Computed values

alpha-quartz SiO2, (Ga_Si + Cu_i) complex, charge +1, spin 1/2, about C1 symmetry, nucleus: Cu with 4 O at 1.85 to 2.37 Å, part of the defect and with the most spin by DD-PBE0 on HSE06 geometries (remark: not checked against measurements) -> ⁶³Cu quadrupole coupling constant C_Q 85.9 MHz
the gas-phase dissociative ionization e⁻ + Si(iBu)Cl3 → Si(iBu)Cl2⁺ + Cl + 2 e⁻ by CCSD(T)//ωB97X-D3(BJ) (remark: not checked against measurements) -> thermodynamic threshold (T = 0 K) 11.72 eV
reactant complex of the gas-phase ligand exchange Mo(CH2CHCH2)Cp(CO)2 + Al(CH3)3 → Mo(CH3)Cp(CO)2 + Al(CH2CHCH2)(CH3)2, multiplicity = 1 by r2SCAN-D4//ωB97X-D3(BJ) (remark: not checked against measurements) -> H − H(separated reactants) at 298 K -25.6 kJ mol⁻¹
monoclinic HfO2, (F_O + La_Hf) complex, charge -1, spin 1/2, on the O site with 3 Hf at a mean 2.08 Å, about C1 symmetry, nucleus: O with 4 Hf at 2.12 to 2.29 Å, 2.12 Å from the atom with the most spin by r2SCAN on HSE06 geometries (remark: this charge is never the stable one) -> ¹⁷O C_Q 0.31 MHz, N↑ − N↓ in the atom's Voronoi cell 0.085 electrons
zinc-blende SiGe (F-43m), Hg on Si's site, an ordered alloy, charge -1, spin 1/2, about Cs symmetry, nucleus: Si with 4 Ge at 2.40 Å, 5.97 Å from the atom with the most spin, mean of 2 alike by HSE06 (remark: sensitive to the k-mesh) -> N↑ − N↓ in the atom's Voronoi cell 0.016 electrons, s contribution to the site's PAW-sphere spin magnetisation 0.001 electrons, N_p↑ − N_p↓ in the atom's PAW sphere 0.006 electrons
NbP (I41md), freestanding 0.66 nm thick membrane with (112) surface orientation, made, [1-10] transport at 300 K, asymmetrically terminated film of 6 atomic planes, Nb-terminated top side decorated with ordered O adatoms at an areal density of 3.4 nm⁻² by r2SCAN (remark: not checked against measurements) -> ballistic Landauer conductance per width 1.91 G₀/nm, ballistic conductance per unit area 0.225 ×10¹⁵ S/m², bulk-normalized ballistic conductance per area 3.41, electrical conductivity normalized to the bulk value for the same constant relaxation time 1.13
HfZrO4 (Pc), (La_Zr + Ta_Hf) complex, polar orthorhombic phase, Hf and Zr in alternate (001) planes, charge -1, spin 1/2, about C1 symmetry, nucleus: Hf with 7 O at 2.05 to 2.26 Å, 3.83 Å from the atom with the most spin by r2SCAN on HSE06 geometries (remark: hardly checked against measurements for such a metal; the isotropic part lacks core polarization) -> Hf-177 isotropic HFCC 3.48 MHz, ¹⁷⁷Hf anisotropic hyperfine parameter b (A∥ = a + 2b) 0.42 MHz
CH2OH adsorbed on the Ru(10-15) surface with 1.8 preadsorbed acetylacetonate ligands per nm², 1.69 nm² cell, acac: acetylacetonate by rev-vdW-DF2 -> q_ads (Bader) -0.15 e, change in work function due to adsorption 0.01 eV, harmonic ν_max of the adsorbate 2985 cm^-1
zinc blende InP, Pd_In center, net spin moment: 3 μB for charge 0, 2 μB for charge -1 by r2SCAN (remark: the spin is unsure; such barriers missed their lab check, and real ones can be far lower) -> Marcus-theory energy barrier to electron capture, initial charge 0 0.20 eV, activation barrier for capture of a hole at charge -1, Marcus model 0.27 eV
amorphous In-Ga-Zn oxide (In:Ga:Zn = 2:1:1), hydroxyl's O at an O vacancy holding two H (charge +2) by HSE06 ΔSCF on r2SCAN geometries (remark: a learned potential made the glass; some sites include a lasting rearrangement of the glass) -> site-to-site variation (1σ) in the O 1s core-level shift across 8 sites 0.37 eV
Pb2ZrTiO6 (R3m), Ir_Pb center, at the 3a Wyckoff position with 9 O nearest neighbours, average distance 2.77 Å by r2SCAN with HSE06 band edges (remark: a lower state may be missing; such peaks were too low in GaN) -> PL peak position for radiative electron capture by the 0 charge state 1.30 eV
TiTaN2 (I41/amd), Sn migration by the interstitial mechanism, an ordered alloy by r2SCAN -> net Bader charge of the Sn atom in the transition state -0.08 e, local magnetic moment on Sn in the transition state 0 μB, relaxation volume ΔV_rel at the transition state 36.4 Å3, nearest tin-nitrogen distance at the transition state 2.23 Å, nearest tin-titanium distance at the transition state 2.40 Å, nearest tin-tantalum distance at the transition state 2.55 Å
solution-phase exchange [TeO(H3SiO4)(OH)4]⁻ + H4SiO4 ⇄ [TeO(H3SiO4)2(OH)3]⁻ + H2O (solvent: water), ligand, in any protonation state: silicate by PBE0-D3(BJ)/SMD//B3LYP-D4 with 12 explicit outer waters (remark: not checked against measurements, and ωB97M-V/SMD's mean absolute error on binding constants is 2.5 log units) -> log K value for the reaction at 25 °C 2.2
bare β-Ga2O3(010), ordered monolayer of the phosphonic acid C4H11O3P (R-PO(OH)2 → RPO3H* + H*, R = butyl, H* on a surface anion) by r2SCAN+rVV10 on rev-vdW-DF2 geometries (remark: not checked against measurements; the uncoated surface has a lower, rebuilt form; a small difference, which magnifies errors; at one density or more, protons moved, so the layer isn't quite the equation's product; at one density or more, includes a rearrangement of the surface) -> incremental reaction energy per added molecule (1.46 → 2.91 nm⁻², negative if exothermic) -4.0 eV, incremental reaction energy per added molecule (2.91 → 4.37 nm⁻², negative if exothermic) -2.7 eV
ferroelectric orthorhombic (Pca2_1) ZrO2 with 1.56% uncompensated oxygen vacancies (per O site), (001) film, 0% biaxial strain, Zr32O63 supercell, uniform polarization reversal via the tetragonal phase by PBEsol (remark: not checked against measurements) -> transition-state energy for polarization switching, relative to the initial polar state 43.4 meV per formula unit, total energy change on polarization reversal with the dopant configuration frozen 0.1 meV per formula unit, P_sp (half the switching charge along c) 55.4 μC/cm2
IrSi (Pnma), Br trapped at a vacancy of Si, Br next to 6 Ir and 4 Si by r2SCAN+rVV10 on rescaled r2SCAN geometries (remark: not checked against measurements; the lowest interstitial has a host atom off its site, which may take a high barrier to reach; the small cell strains the interstitial, raising its energy) -> binding energy E_b between the vacancy and the Br interstitial (zero-point vibrations omitted, positive if binding is favourable) 5.45 eV, trapping energy of interstitial bromine at the vacancy (positive if trapping is favourable, including r2SCAN zero-point energy) 5.46 eV
amorphous phase of In-Ga-Zn-O with 1:1:4 cation stoichiometry, O atom (neighbours Zn at 1.93 Å (which has 4 O), Zn at 1.98 Å (5 O), Zn at 1.99 Å (4 O), Zn at 2.10 Å (5 O)), melt-quench model no. 5, without defects, 1 eV smearing, energy calibration from the experimental ZnO peak position by LAK with a full core hole on r2SCAN geometries (remark: not checked against measurements; a learned potential made the glass) -> cross section at the 1st of 2 maxima in the O K-edge NEXAFS spectrum 1.22 Mb, oxygen K-edge photoabsorption cross section at peak 2 of 2 0.80 Mb
isolated slab with 6 metal-atom layers built from bulk P42/nmc Hf0.5Zr0.5O2 in the (101) orientation, indexed on a 3.6 × 3.6 × 5.2 Å cell, Hf and Zr in alternate planes, with 2 H2O taken up on each face, doped with 1 Ti for Hf per 45 Å² cell, dopants in the middle layers by r2SCAN+rVV10 (remark: not checked against measurements; the doped film is only metastable) -> average effective coordination number of Ti 4.3, mean titanium bond length ⟨d⟩ 1.911 Å, avg. Ti partial charge (Bader) 2.32 e, average change in bond vectors far from the dopants 0.04 Å
the gas-phase protolysis GeH4 + CH3SH → GeH3SCH3 + H2 by ωB97M-V//ωB97X-D3(BJ) -> enthalpy change from reactants to products at 298 K -25.6 kJ mol⁻¹, reaction Gibbs energy Δ_rG at 100 °C and 1 bar -19.1 kJ mol⁻¹, reaction Gibbs energy Δ_rG at 200 °C and 1 bar -17.7 kJ mol⁻¹, reaction Gibbs energy Δ_rG at 300 °C and 1 bar -16.6 kJ mol⁻¹, reaction Gibbs energy Δ_rG at 400 °C and 1 bar -15.8 kJ mol⁻¹
Br-doped In2O3 (Ia-3, 4.17% of O sites substituted, 1.9×10²¹ cm⁻³), neutral dopants in a periodic supercell, undoped r2SCAN lattice parameters, without SOC by LAK on r2SCAN geometries (remark: the same calculation in HSE06 missed its lab check) -> computed shift in band-gap energy when the undoped host is given as many electrons, balanced by a uniform positive background charge -0.014 eV, shift of the absorption edge to higher energy in the dopant-free host with the same number of extra electrons in jellium 1.671 eV, optical mass of the pristine host at the same free-electron density with compensating jellium 0.462 m₀, bare free-carrier plasmon energy of the impurity-free host with the same number of added electrons in jellium 2.39 eV
W((CH3)3CN)2(N(CH3)2)2/purge/(CH3)3CNH2/purge sequence for thermal ALD of W on W(110), doses: 10 Pa for 2 s then 100 Pa for 10 s, with 5 s purges by a mean-field microkinetic model on rev-vdW-DF2 (worse than guessing on published processes) (remark: this model missed its lab check; the model has no sink for the precursor's carbon, so any that stays limits growth; no growth of W, with solid WC favoured; that may be false, as this functional puts deposition too far uphill) -> net W GPC at 200 °C 0.00 atoms/nm², net W GPC at 300 °C 0.00 atoms/nm², net W GPC at 400 °C 0.00 atoms/nm²
HCOOH* → CHOH* + O* on Mo(110) precovered with 2.7 CH2CHCH2/nm², supercell area of 1.12 nm² by r2SCAN+rVV10//rev-vdW-DF2 (remark: the same calculation in rev-vdW-DF2 missed its lab check on clean surfaces' barriers; any barrier to entering the layer is left out) -> transition-state energy relative to the gas-phase reactant -1.29 eV
WC (P-6m2), Ir_W center by optB86b-vdW on r2SCAN geometries (remark: not checked against measurements) -> Ir impurity formation energy, referenced to bulk Ir and bulk W 1.96 eV
polar-face SiO2/4H-SiC structure with one Si atom near the interface replaced by Al, in the 4H-SiC, 5.9 Å away from interface 1 with SiO2, Si face (0001) by HISS (remark: one site in one model; shallow levels aren't counted) -> trap charge state in equilibrium with E_F at E_v of 4H-SiC 0.00 e, equilibrium defect charge with E_F aligned to the bottom of the conduction band of 4H-SiC -1 e
wet-etch step in which aqueous HF2⁻ and NH4⁺ together break the Ti-O bond of the TiO2 model Ti(OH)3-OTi(OH)3, 3 additional explicit water molecules, 1 M preassociated etchant, incoming ligand binds to the metal first by r2SCAN-D4/SMD//B3LYP-D4 (remark: this method missed its lab check; includes the metal's uptake of water; the metal may hold too few waters; forms with a further bridge, which can be much lower, were left out) -> Gibbs energy change ΔG for forming the prereaction complex from the separated reactants at 25 °C -7.4 kJ mol⁻¹, Gibbs free energy of the first transition state (Ti-F bond formation and H transfer) relative to the separated reactants at 25 °C -1.2 kJ mol⁻¹, relative Gibbs energy of intermediate 1 (bond intact, new group other than H2O on the metal center, 25 °C, separated reactants = 0) -34.6 kJ mol⁻¹, ΔG of TS2 vs. separated reactants (Ti–F formation, 25 °C) -22.8 kJ mol⁻¹, ΔG(separated reactants → Int2) at 25 °C, with the bond still intact and a new ligand other than water on the metal -71.2 kJ mol⁻¹, ΔG(separated reactants → H-transfer TS3) at 25 °C -20.1 kJ mol⁻¹
freestanding (001)-oriented rutile GeO2 (P42/mnm) film 10 cation layers thick, 2×2 slab, coverage of 4 HF per 78 Å² on each face by one-shot HSE06 on r2SCAN+rVV10 orbitals and geometries (remark: not checked against measurements; sensitive to the arrangement of H; the k-mesh can miss a band edge) -> mean electron affinity χ of the two faces, referenced to the bulk conduction band minimum 4.91 eV
amorphous HfF4 (a-HfF4), ligand transfer F* + AlH(CH3)2 → H* + AlF(CH3)2, which hands H to a top Hf atom (originally bonded to 6 F), 1.39 nm² supercell by r2SCAN+rVV10 (remark: one site of one small amorphous model) -> Bader atomic charge of the reacting fluorine atom in the transition-state structure -0.76 e, Bader atomic charge of the reacting hafnium atom in the transition-state structure 2.79 e, Bader atomic charge of the reacting aluminum atom in the transition-state structure 2.41 e, Bader atomic charge of the reacting hydrogen atom in the transition-state structure -0.58 e
Si2H6 adsorbed on the Ni/Si-terminated (111) surface of NiSi precovered with 1.9 dmap per nm², 1.54 nm² cell, dmap: 1-dimethylamino-2-propoxide by rev-vdW-DF2 (remark: this method missed its lab check on clean surfaces; an adsorbed state may be short-lived; the layer has a lower arrangement that the search missed) -> energy of adsorption (negative = exothermic) -0.44 eV
bare (0001) surface of α-Al2O3, C atom (in CO; bonded to O, and to Al of the surface) of the adsorbed product of the step CCTBA → CO* + C11H10Co2O5* (CCTBA dissociates at its Co-C bond), adsorption density 0.73 nm⁻² by r2SCAN on r2SCAN+rVV10 geometries (remark: the product may have lower forms) -> Bader charge on C in the ground state 1.09 e
amorphous Ga-Zn oxide (Ga:Zn = 1:1), O atom (neighbours Ga at 1.81 Å (which has 4 O), Zn at 1.92 Å (4 O), Zn at 2.01 Å (4 O); 3.58 Å from the defect) at an O vacancy holding one H (charge -1; as H on metal; the missing O was bonded to 2 Ga and 2 Zn; nearest metals Ga at 1.7 Å, Zn at 2.1 Å, Ga at 2.3 Å, Zn at 2.4 Å and Zn at 2.8 Å) by LAK on r2SCAN geometries (remark: such values missed their lab check; a learned potential made the glass; it may ionize in a larger cell; metals trap two of the electrons) -> ¹⁷O C_Q 5.20 MHz, η (EFG) 0.25
a-GaZnO (Ga:Zn = 2:1), Ga atom (bonded to 4 O; to 5 O without the defect; 2.50 Å from the defect) at an O vacancy with one H 2.3 Å away (charge -1; as H on metal; the missing O was bonded to 2 Ga and 1 Zn; the metals nearest to the vacant site are Zn at 1.2 Å, Ga at 1.7 Å, Ga at 2.5 Å, Ga at 3.0 Å and Ga at 3.1 Å) by r2SCAN (remark: such values missed their lab check; a learned potential made the glass; metals trap two of the electrons) -> C_Q(⁷¹Ga) 8.8 MHz, η (EFG) 0.87
second transition state in the aqueous oxidation of the Si-Si bond of SiH(NH2)2-SiH3 (a cluster model of silicon-rich nitride) by H2O2, 3 further explicit waters, etchant at 1 mol/L, multistep oxidation; at this point: Si-O forms, Si-Si breaks, O-O breaks and H transfer by B3LYP-D4/C-PCM -> Si–Si_LG distance (LG: leaving group) 2.468 Å, imaginary-mode frequency ν_i (magnitude) 376 cm^-1